Computed values

Zr2NbCu (P4/mmm) / r2SCAN / heat of formation 0.0 eV/atom
Sr2RhGe (P4/nmm, tetragonal) / r2SCAN / computed band gap Eg 0.0 eV
LaTe2O5Cl (P-1, triclinic) / r2SCAN+rVV10 / computed direct gap Eg^dir 3.45 eV
ordered Ba0.25Ca0.75Hg (P4/mmm, tetragonal) / r2SCAN / D_calc 7.68 g/cc / ΔE vs. competing phases 15 meV per atom / cohesive energy 1.85 eV/atom / DOS at the Fermi level 0.58 per eV per atom
Ba4As2O (I4mm, tetragonal) / HSE06 / computed direct gap Eg^dir 1.23 eV
GaAlBr2Cl2 (Fmm2, orthorhombic) / r2SCAN / electronic contribution to the dielectric constant from r2SCAN 3.34
Pd3P2S8 (P-3m1) / HSE06 / heat of formation -0.4 eV/atom
silver sulfide iodide (R3, rhombohedral) / r2SCAN+rVV10, averaged at 300 K / average effective mass of holes 1.27 m0